| Crystal | Method | Remark | Result |
|---|---|---|---|
| a-Hf0.58Sr0.29Al0.07Zr0.06O1.675 | r2SCAN+rVV10 | a learned potential made the glass | average Born dynamical charge of aluminum 2.76 e; average Born dynamical charge of hafnium 4.65 e; average Born dynamical charge of oxygen -2.34 e; average Born dynamical charge of strontium 2.56 e; average Born dynamical charge of zirconium 4.82 e |
| amorphous Hf53Zr34Ti13 oxide | r2SCAN+rVV10 | a learned potential made the glass; this method failed its lab check; its conductivities tend to be low | κAF at 300 K 0.898 W m-1 K-1; 300 K thermal diffusivity 0.353 mm²/s |
| a-Hf0.54Bi0.28Si0.18O1.86 | r2SCAN+rVV10 | a learned potential made the glass | electronic dielectric constant 4.25; relative permittivity εr (static) 20.3 |
| a-Sn0.7Si0.16Zn0.14O1.86 | r2SCAN+rVV10 | a learned potential made the glass; this method failed its lab check; its conductivities tend to be low | thermal conductivity (Allen-Feldman, 600 K) 0.825 W m-1 K-1 |